{"formula": "BaAu2VSe4", "sg": "I222", "case": "(001) surface, 8.3 Å film", "xc": "r²SCAN", "surface energy γ [J/m²]": 0.3}
{"formula": "InHBr", "sg": "C2/m", "case": "(010) surface, 13.1 Å film", "xc": "HSE06", "VBM depth below vacuum [eV]": 5.8}
{"formula": "Ga₄Co₂Hf₃", "sg": "P3", "case": "neutral Co vacancy (next to 3 Ga and 6 Hf), 27-atom cell, from the pure elements", "xc": "PET-OMat-S (machine-learned potential)", "formation enthalpy [eV]": 1.7}
{"formula": "Ca2CoIn8", "sg": "P4/mmm", "case": "neutral Ca vacancy, 33-atom cell, from the pure elements", "xc": "GGA-PBEsol", "formation enthalpy [eV]": 2.0}
{"formula": "AuSrAs(112̄0) surface", "sg": "P6̄m2", "case": "8.9 Å film", "xc": "r²SCAN", "VBM depth below vacuum [eV]": 3.7}
{"formula": "Hf2Zr5TaON7", "sg": "P1", "case": "far pair", "xc": "SCAN+rVV10", "electronic DOS in a window of about ±0.4 eV centered on the Fermi energy [states/eV per atom]": 0.302}
{"formula": "Pb₂V₆O", "sg": "P3̄m1", "xc": "r2SCAN-L", "electronic DOS in a window of about ±0.4 eV centered on the Fermi energy [states/eV per atom]": 0.729}
{"formula": "Ti3SiN2", "sg": "P63/mmc", "case": "neutral O interstitial, 48-atom cell", "xc": "r2SCAN+rVV10", "electronic DOS in a window of about ±0.4 eV centered on the Fermi energy [states/eV per atom]": 0.365}
{"formula": "Al₂GaP₃(010) surface", "sg": "Cmc2₁", "case": "10.0 Å film", "xc": "HSE06", "surface energy γ [J/m²]": 0.9}
{"formula": "RuSrSb₂", "sg": "P4/nmm", "xc": "PET-OMAD-S (machine-learned potential)", "lowest optical-branch frequency at the BZ center (negative for an imaginary mode) [cm-1]": -70.81}
{"formula": "Ru₃Ti₂Sc", "sg": "P4/mmm", "xc": "HSE06", "electronic DOS in a window of about ±0.4 eV centered on the Fermi energy [states/eV per atom]": 0.286}
{"formula": "ReGe11N12O6", "sg": "P1", "xc": "r²SCAN", "calculated max. energy gap near E_F [eV]": 2.136, "calculated electronic gap between occupied and empty levels [eV]": 0.737}